With TASK on r2SCAN+rVV10 geometries, we obtain for an MFM capacitor at V = 0 (film: Pca21 Hf0.5Zr0.5O2 (001), both electrodes: Mo (110)) (8-cation-plane ordered-alloy film, bcc Mo electrodes strained to the film's in-plane lattice, abrupt monodomain model, P referenced to cubic fluorite, top electrode's interfacial plane replaced by Ta) (remark: not checked against measurements; such voltages were far off in lab checks, mostly with the wrong sign) a built-in voltage Vbi (top minus bottom electron barrier, D = 0) of -0.32 V.
With TASK on r2SCAN+rVV10 geometries, we obtain for an MFM capacitor at V = 0 (film: Pca21 Hf0.5Zr0.5O2 (111), both electrodes: Ru (0001)) (6 cation planes thick, ordered alloy, hcp Ru strained to fit the film, abrupt single-domain model, polarization counted from cubic fluorite, with Pt in place of the metal of the electrode's first plane at its top interface) (remark: not checked against measurements; such voltages were far off in lab checks, mostly with the wrong sign) a built-in voltage Vbi (top minus bottom electron barrier, D = 0) of 0.33 V.
With r2SCAN+rVV10, we obtain for a short-circuited TiN(111)/Al0.67Sc0.33N(0001)/TiN(111) capacitor with a wurtzite film and Ti-terminated electrodes (8 cation planes thick, ordered alloy with zigzag chains of the rarer cation, rock-salt TiN strained to fit the film, abrupt single-domain model, with Ru in place of the metal of the electrode's first plane at its top interface) (remark: not checked against measurements; the electrode is strained by up to 5.6%; an electrode reconstructed; such voltages were far off in lab checks, mostly with the wrong sign) a built-in voltage Vbi (top minus bottom electron barrier, D = 0) of 0.55 V.